tetragonal B2 N1 P1 [I-42d, no. 122] | DFT (PBEsol) | polycrystalline shear wave velocity: 8.314 km/s | θ_D from the mean sound velocity: 1332 K
Zr2TaSbN4 [P-6m2] | DFT (r2SCAN) (remark: without LO-TO splitting) | highest-frequency Γ mode without LO–TO splitting: 664 cm⁻¹
tetragonal YCuAs2 (yttrium copper arsenide) [P4/nmm, no. 129] | DFT (PBEsol) (remark: without LO-TO splitting) | highest-frequency Γ mode without LO–TO splitting: 224 cm⁻¹
MgPbS2 [P4/mmm] | DFT (PBE) (remark: doubtful: it includes the strain energy of another functional's geometry) | mixing enthalpy with respect to Fm-3m PbS and Fm-3m MgS: 176.0 meV/atom
TiTaNb2C4 [I-4m2] | RPBE | density of electronic states g(E) within roughly 0.2 eV on either side of the Fermi level: 0.328 states/eV per atom
cubic Al1 B3 N4 [P-43m, no. 215] | GW (G₀W₀@PBEsol) | theoretical band gap: 5.1 eV
tetragonal TaTiC2 (tantalum titanium carbide) [P4/mmm, no. 123] | WC | density of electronic states g(E) within roughly 0.2 eV on either side of the Fermi level: 0.296 states/eV per atom | average band velocity magnitude at E_F: 6.865 10⁵ m/s
fluorite ceria, uniaxial strain ε = +1% along [111] | SevenNet-0 (machine-learned potential) | strain-induced change in total energy: 0.507 meV/atom | uniaxial stress σ (positive in tension): 1.194 GPa
trigonal TaNbN (tantalum niobium nitride) [P3m1, no. 156] | PET-OMat-S (machine-learned potential) | elastic constant C44: 72.86 GPa | ν_VRH: 0.337 | longitudinal wave velocity of the polycrystalline aggregate: 5.490 km/s | polycrystalline shear wave velocity: 2.724 km/s | θ_D from the mean sound velocity: 380.1 K
trigonal ordered Ga0.5Al0.5As [P3m1, no. 156] | PET-OMAD-S (machine-learned potential) | volume: 23 Å^3/atom
half-Heusler TaFeSb | TPSS | volume: 17 Å^3/atom
tetragonal Al1 Ga2 P2 Sb1 [I-4m2, no. 119] | DFT (PBEsol) | lowest optical phonon frequency at Γ (imaginary shown as negative): 62.56 cm⁻¹ | Tr(κ_L)/3 at room temperature: 17.92 W/m-K | lattice thermal conductivity κ_⊥ (normal to c) at room temperature: 21.37 W/m-K | directionally averaged lattice thermal conductivity at room temperature without isotope scattering: 18.22 W/m-K
cubic calcium bromide [Fm-3m, no. 225] | DFT (PBEsol) | theoretical smallest direct gap: 3.691 eV
cubic ordered Sn0.75Si0.25C [P-43m, no. 215] | PET-OMAD-S (machine-learned potential) | longitudinal wave velocity of the polycrystalline aggregate: 6.505 km/s | polycrystalline shear wave velocity: 3.746 km/s | θ_D from the mean sound velocity: 509.9 K
hexagonal niobium carbide [P63/mmc, no. 194], fixed NbN cell | DFT (PBEsol) (remark: doubtful) | average band velocity magnitude at E_F: 4.427 10⁵ m/s
zinc-blende Si0.5Ge0.5 [F-43m, no. 216], under an applied pressure of 1 GPa | PET-OMat-S (machine-learned potential) | volume: 22 Å^3/atom
rhombohedral magnesium cyanamide [R-3m, no. 166] | DFT (PBEsol) (remark: without LO-TO splitting) | highest-frequency Γ mode without LO–TO splitting: 2145 cm⁻¹
hexagonal close-packed sodium | DFT (PBEsol) | lowest optical phonon frequency at Γ (imaginary shown as negative): 42.80 cm⁻¹
fcc lanthanum [Fm-3m, no. 225] | DFT (PBEsol) | a-axis length: 5.135 Å | volumetric mass density: 6.814 g/cm3 | average nearest-neighbor distance: 3.631 Å | mean separation ⟨d⟩ between lanthanum and its 12 closest neighbors: 3.631 Å [experimental value: a = 5.307 Å (β, fcc, 298 K), density 6.15 g/cm³ (fcc, 293 K)]
rhombohedral WTiN (tungsten titanium nitride) [R3m, no. 160] | DFT (r2SCAN) | density of electronic states g(E) within roughly 0.2 eV on either side of the Fermi level: 0.557 states/eV per atom | average band velocity magnitude at E_F: 4.086 10⁵ m/s | isotropically averaged Drude plasma energy: 4.797 eV | intraband plasma energy for polarisation parallel to the basal plane: 4.766 eV | bare c-axis plasma frequency ω_p,c: 4.859 eV | direction-averaged ρλ: 9.960 10⁻¹⁶ Ω m²
cubic lithium zinc phosphide [F-43m, no. 216], under an applied pressure of 8 GPa | DFT (PBEsol) | harmonic mean of the directional hole effective masses: 0.227 mₑ
trigonal ScLiS2 (scandium lithium sulfide) [P3m1, no. 156] | SCAN (remark: doubtful: it includes the strain energy of another functional's geometry) | formation enthalpy: -2.0 eV/atom
rhombohedral ordered Sc0.5Al0.5N [R3m, no. 160], uniaxial strain ε = -0.8% along [1-100] | DFT (PBEsol) | a-axis length: 3.232 Å | unit-cell parameter c: 16.20 Å | volumetric mass density: 3.378 g/cm3 | average nearest-neighbor distance: 1.945 Å | minimum distance from Al to its nearest neighbors: 1.895 Å | longest Al–neighbour distance in the first coordination sphere: 1.967 Å
cubic antiperovskite Na3OI | WC | theoretical band gap: 2.1 eV
tetragonal InGa2AlP4 (indium gallium aluminum phosphide) [P-4m2, no. 115] | PBE+D4 | theoretical smallest direct gap: 1.463 eV
D022 VAl3 [I4/mmm] | DFT (PBEsol) | density of electronic states g(E) within roughly 0.2 eV on either side of the Fermi level: 0.205 states/eV per atom | average band velocity magnitude at E_F: 2.163 10⁵ m/s
hexagonal Ba-Au compound BaAu5 [P6/mmm, no. 191] | DFT (PBEsol) | formation enthalpy: -0.4 eV/atom
TiSb2 [I4/mcm], +1.5% biaxial strain in the (001) plane | DFT (r2SCAN) | theoretical band gap: 0.0 eV
rhombohedral As1 I1 Sr2 [R-3m, no. 166] | PET-OMat-S+D3(BJ) (machine-learned potential) | volume: 35 Å^3/atom
Au2PdIn [P3m1] | DFT (LDA) | density of electronic states g(E) within roughly 0.2 eV on either side of the Fermi level: 0.352 states/eV per atom
trigonal ordered Sn0.25Si0.75 [P3m1, no. 156], (0001)-plane biaxial strain: +2% | DFT (r2SCAN) | a-axis length: 4.106 Å | unit-cell parameter c: 6.648 Å | volumetric mass density: 3.472 g/cm3 | average nearest-neighbor distance: 2.442 Å | minimum distance from Si to its nearest neighbors: 2.369 Å | longest Si–neighbour distance in the first coordination sphere: 2.614 Å
tetragonal C1 Ge2 Si1 [P-4m2, no. 115] | DFT (PBEsol) | volume: 16 Å^3/atom